HSE06 predicts that the C–C complex (C_Si–Cᵢ) in 4H-SiC in P6₃mc (4H polytype, charge +1, spin 1/2, on the quasi-cubic site of Si, about Cs symmetry, nucleus: C with 1 C at 1.47 Å and 3 Si at 1.90 to 2.02 Å, 2.34 Å from the atom with the most spin) has a principal ¹³C hyperfine value (smallest in size) of 47.1 MHz, a principal ¹³C hyperfine value (middle in size) of 47.8 MHz, a principal ¹³C hyperfine value (largest in size) of 59.5 MHz and a core-polarization part of the isotropic ¹³C hyperfine coupling of -3.01 MHz.